Computed values

At the r²SCAN molecular dynamics level, the recoil ejection of GeH2 from the surface of (2×1)-reconstructed Si0.5Ge0.5(100) surface with one H bonded to each dimer atom and 2.4 HF per nm² added afterward (kick along the outward normal to the group GeH2 as a whole, which has 1 Ge-Si and 1 Ge-Ge bonds to the surface and whose Ge lies 2.98 Å below the highest atom, 1.22 nm² cell at 0 K, one trajectory after a recoil of 5.64 eV) shows a peak restoring force F_max on GeH2 of 3.30 eV/Å, a distance risen by the GeH2 when the restoring force peaks of 1.07 angstrom, an emission angle θ with respect to the surface normal as the GeH2 comes clear of 5 °, a lateral KE of the ejected GeH2 as it comes clear of 0.00 eV, an internal (rotational + vibrational) kinetic energy of the ejected GeH2 as it comes clear of 0.05 eV and a total kinetic energy of the slab atoms at the moment the GeH2 comes clear of 0.81 eV.